Calculated properties

When initially bare Ir(111), after adsorbing 15.7 O per nm² (0.76 nm² cell) is calculated with r2SCAN+rVV10 (remark: a rebuilt layer, which a real surface needn't reach; from a provisional projection), the average back-bond ICOHP to Ir before surface modification (bonds that stay intact, surface Ir that receives 2 added O) is -1.53 eV and the mean ICOHP of the intact Ir–Ir back bonds after modification, for surface Ir bonded to 2 added O is -1.36 eV. When Re on Si's site in TaSi2 in P6222 is calculated with DFT (r2SCAN) (remark: not checked against measurements), the Re impurity formation energy, referenced to bulk Re and bulk Si is 2.35 eV. We ran DLPNO-CCSD(T)/CBS//B3LYP-D4 plus ωB97M-V/SMD solvation on the reaction in which ClO⁻ in water oxidizes the silicon–silicon bond of the Si model cluster SiH(SiH3)(OH)-SiH3 (3 further explicit waters, etchant at 1 mol/L, a second alternative to the lowest path found, multistep oxidation) (remark: this method missed its lab check; only the oxidant's O transfer was searched, and its Cl transfer may be much faster) and found that its maximum Gibbs energy rise from the reactants or any minimum to a later transition state at 25 °C is 49.7 kJ mol⁻¹. When an atom of copper replacing ruthenium at the coincidence interface joining the (110) face of RuAl to the (0001) face of titanium (lowest-energy site, 1 solute per 1.26 nm², 10:18 coincidence of surface cells, 5.3° rotation, Ti strained -2.2% and -4.2%) is calculated with DFT (r2SCAN) (remark: an idealized interface, with no sites tried inside the Ti), the smallest Cu-Al spacing around the Cu solute is 2.53 Å, the smallest Cu-Ru spacing around the Cu solute is 2.86 Å, the Bader charge of solute Cu is -0.78 e and the atomic volume of the Cu solute (Voronoi) is 13.6 Å³. We ran ωB97X-D3(BJ) on the gas-phase reaction between Mo(N(CH3)2)4 and Al(CH3)3 that forms Mo(N(CH3)2)3(CH3) and Al(N(CH3)2)(CH3)2 and found that its length of the first reactant's molybdenum–nitrogen bond undergoing reaction is 1.93 Å, its Mayer's bond order for the reacting molybdenum-nitrogen bond in the first-listed reactant is 0.96, its first reactant's Hirshfeld charge on molybdenum is 0.64 e, its reacting Al-C bond distance in reactant 2 is 1.96 Å, its Mayer bond order of the reacting Al-C bond in the second reactant is 1.05 and its Hirshfeld charge at the Al center of the second reactant is 0.59 e. We ran LAK on r2SCAN geometries on AlP (F-43m) with Se on 6.25% of the P sites (1.5×10²¹ cm⁻³) (periodic array of neutral dopants, at the undoped r2SCAN lattice, no spin-orbit coupling) (remark: not checked against measurements) and found that its ratio of free-electron concentration to dopant concentration is 1. When Y on Al's site next to interstitial O in α-Al2O3 in R-3c (charge -1, spin 1/2, about C1 symmetry, nucleus: Al with 6 O at 1.84 to 2.02 Å, 1.84 Å from the atom with the most spin) is calculated with DD-PBE0 on HSE06 geometries (remark: this charge is never the stable one; the isotropic part lacks core polarization), the ²⁷Al Fermi contact coupling A_iso is -19.2 MHz and the b(²⁷Al) = (A∥ − A_iso)/2 is 1.00 MHz. We ran r2SCAN+rVV10 on sphalerite-type ZnO with Mn occupying 25% of the cation sublattice (zero pressure, one Zn36Mn12O48 SQS) (remark: an electronic state is unsure) and found that its unit-cell volume per cation site is 24.07 Å³ and its M_tot per cell (spin only, FM start) is 60 μ_B. We ran HSE06 on r2SCAN geometries on a Zn atom (bonded to 3 O and 1 H; to 4 O without the defect; 1.68 Å from the defect) at an O vacancy with one H 3.7 Å away (charge -1; as H on metal; the missing O was bonded to 4 Zn; the metals nearest to the vacant site are Zn at 1.3 Å, Zn at 1.7 Å, Zn at 1.7 Å, Zn at 2.8 Å and In at 3.3 Å) in amorphous In-Zn oxide (In:Zn = 1:3) (remark: such values missed their lab check; a learned potential made the glass; it may ionize in a larger cell; metals trap two of the electrons, and in HSE06 such forms are almost never as stable as charge +1; includes a lasting rearrangement of the glass) and found that its ⁶⁷Zn quadrupolar coupling constant C_Q is 10.1 MHz. We ran DFT (r2SCAN) on diffusion of the pair of substitutional Al and a vacancy on Ta sites along the (10-11) twin boundary in WC-type TaN (remark: not checked against measurements) and found that its ΔEm ([1-210]) is 2.74 eV and its ΔEm ([10-1-2]) is 3.84 eV. When a shorted capacitor of tetragonal (P42/nmc) Hf0.5Zr0.5O2 (100) between O-ended RuO2(100) electrodes (8 cation planes thick, ordered alloy, clamped to the polar phase's lattice, pseudocubic indices, fourfold axis in the plane along the polar phase's long axis, rutile RuO2 strained to fit the film, abrupt single-domain model) is calculated with r2SCAN+rVV10 (remark: not checked against measurements; an electrode reconstructed), the magnitude of the normal component of the electric field within the film is 0.2 MV/cm. When WF6 on (2×2)-reconstructed GaAs(100) with one H per surface As dimer (0.78 intact molecules per nm²) is calculated with HSE06-D3//r2SCAN+rVV10 (remark: not checked against measurements), the electronic adsorption energy ΔE_ads, exothermic negative is -0.52 eV. We ran hybrid DFT (HSE06) on S on O's site next to Zr on Si's site in α-quartz SiO2 in P3221 (charge +3, spin 1/2, about C1 symmetry, nucleus: O with 1 Si at 1.66 Å and 1 Zr at 1.88 Å, 2.92 Å from the atom with the most spin) and found that its isotropic part of the ¹⁷O hyperfine tensor is -7.50 MHz, its axial component of the ¹⁷O hyperfine tensor, (A∥ − A_iso)/2 is -2.49 MHz, its ¹⁷O quadrupole coupling constant is -2.81 MHz, its asymmetry of the EFG tensor is 0.27, its net unpaired spin inside the atomic Voronoi polyhedron is 0.021 electrons and its spin-up minus spin-down s occupation in the atom's PAW sphere is 0.001 electrons. We ran DFT (r2SCAN) on β-Ga2O3 (C2/m) with Re on 4.17% of the Ga sites (1.6×10²¹ cm⁻³) (periodic array of neutral dopants, site beside 6 O, at the undoped r2SCAN lattice, a competing form, site symmetry m) (remark: not checked against measurements) and found that its energy relative to the preferred form with site symmetry m is 1.01 eV, its average bond length around Re is 2.065 Å, its shortest Re nearest-neighbor distance is 1.974 Å, its maximum nearest-neighbour distance of Re is 2.129 Å and its off-site displacement of the rhenium atom is 0.04 Å. When dissolved Ge in RhAl in Pm-3m (rich limits set by the pure elements or spontaneous vacancies, ignoring other compounds) is calculated with DFT (r2SCAN) (remark: this method missed its lab check; this route is in doubt), the activation energy for Rh-vacancy-mediated diffusion at equilibrium under Rh-rich conditions, referenced to the most stable site is 9.06 eV, the Rh-rich equilibrium activation enthalpy of diffusion via V_Al, with its most stable site as the zero of energy is 1.90 eV, the Al-rich equilibrium activation enthalpy of diffusion via V_Rh, with its most stable site as the zero of energy is 3.72 eV and the activation energy for Al-vacancy-mediated diffusion at equilibrium under Al-rich conditions, referenced to the most stable site is 3.69 eV. We ran hybrid DFT (HSE06) on a Na atom occupying an Al lattice site in YAG (Al5Y3O12) in Ia-3d (Wyckoff 16a site, 6-fold coordinated by O, mean neighbour distance 1.92 Å) (remark: a charge may not be stable; a further charge may be stable) and found that its highest stable charge state is 0.00 e.